With LAK on r2SCAN geometries, we obtain for an O atom (bonded to 2 In and 2 Zn; 3.12 Å from the defect) at interstitial H (charge -1; as a hydroxyl; nearest metals Zn at 2.5 Å, Ga at 2.7 Å, In at 2.9 Å, Ga at 3.3 Å and Ga at 3.6 Å) in low-density a-InGaZnO<sub>4</sub> (ρ = 5.24 g/cm³) (remark: such values missed their lab check; a learned potential made the glass; metals trap two of the electrons, and in HSE06 such forms are almost never as stable as charge +1; includes a lasting rearrangement of the glass) a nuclear quadrupole coupling constant C_Q of ¹⁷O of 1.96 MHz.